DFT results

r²SCAN+DMFT on the frontier bands at 600 K, paramagnetic gives orthorhombic perovskite CaVO3 (bands: r2scan, kelvin: 600) a paramagnetic DMFT energy gap in a low-energy model of the frontier bands of 0.0 eV.
r²SCAN+DMFT on the frontier bands at 600 K, paramagnetic predicts that orthorhombic NaTcO3 (Pnma) (bands: r2scan, kelvin: 600) has a paramagnetic DMFT energy gap in a low-energy model of the frontier bands of 0.0 eV and a mass enhancement from frontier-band DMFT of 1.5.